Computed values

According to rMGGAC, an ultrathin sheet of chromium disulfide (CrS2) (space group R3m) (2 monolayers) has an electron affinity (EA) of 5.3 eV.
At the LAK level, the (010) face of MgAgInSe3 (magnesium silver indium selenide) (space group Cm) (4.2-Å-thick slab) shows an ionization potential (IP) of 5.9 eV.
According to PET-OMat-S (machine-learned potential), the (110) surface of α-Rb2Te (space group Pnma) (9.4 Å film) has a γ_surf of 0.2 J m-2.
At the DFT (r2SCAN) level, the (110) face of magnesium boron nitride (Mg3BN3) (space group P4/mmm) (8.7-Å-thick slab) shows an electron affinity (EA) of 2.9 eV.
At the PBEsol+D3(BJ) level, the (101) face of Sr2Cu intermetallic (space group I4/mcm) (12.9-Å-thick slab) (remark: doubtful: it includes the strain energy of another functional's geometry) shows a γ_surf of 0.6 J m-2.
According to DFT (r2SCAN), Zn-site Al (site 1 of 3) in MgLa2Pt3Zn4 intermetallic (space group C222) (substituted fraction x = 1/12) has a density of states within about 0.4 eV of the Fermi energy of 0.522 states/eV per atom.
At the DFT (r2SCAN) level, W3P2N (space group R32) shows a bulk elastic modulus of 281 GPa.
At the r2SCAN+D3(BJ) level, ThOHCl (space group R-3m) shows a V/N of 17 A^3/atom.